NbV₂Pb₆ (C222, no. 21) by optB88-vdW → net magnetization 0.42 μB per atom
Fe₅Co₆Ga (Cmmm, no. 65), +2.25% shear strain between [001] and [010] by HSEsol → net magnetization 2.08 μB per atom
Pd6CoNi2Sn3 (C2/m) by DFT (r2SCAN) → net magnetization 0.14 μB per atom
Ta₂CrFeRu₂ (C2/m, no. 12), +3% uniaxial strain along [100] by DFT (r2SCAN) (remark: doubtful) → net magnetization 0.13 μB per atom
Y₃Co₇Cu₂ (R3̄m, no. 166), on the lattice of Y3Co7Pt2 by r²SCAN+rVV10 → net magnetization 0.75 μB per atom
TiNiSi₂ (Pmmm, no. 47), on the lattice of TiPtSi2 by DFT (r2SCAN) → net magnetization 0.00 μB per atom
Co2FeSi (Fm-3m) by PBEsol+SOC → net magnetization 1.30 μB per atom [measured: saturation moment per atom 1.48 μB (full Heusler)]
Ti₂VIr₂CoAl₂ (P4̄m2, no. 115), P-4m2 order with 100% unlike pairs by BEEF-vdW → net magnetization 0.47 μB per atom
LaOsSbO₆ (P312, no. 149) by DFT-PBEsol → net magnetization 0.22 μB per atom
Mn₂FePd₉ (P3̄m1, no. 164), on the lattice of Mn2FeNi9 by hybrid DFT (HSE06) → net magnetization 1.20 μB per atom
CaCoS₂O₈ (C2/m, no. 12), +1% uniaxial strain along [100] by PBEsol+U → net magnetization 0.25 μB per atom
MnAu₅ (Pmmn, no. 59), -2.4% biaxial strain in the (100) plane by DFT (r2SCAN) → net magnetization 0.76 μB per atom